gas-phase oxidative addition MoCp2 + GeH4 → MoH(GeH3)Cp2 / ωB97X-D3(BJ) / Hirshfeld charge of the molybdenum atom in the product: 0.33 e
vapor-phase oxidative addition (OA) step Mo(CO)5 + H2S → MoH(SH)(CO)5 / ωB97X-D3(BJ) (remark: the path may end in a higher isomer of the product) / Hirshfeld charge of the molybdenum atom in the product: 0.24 e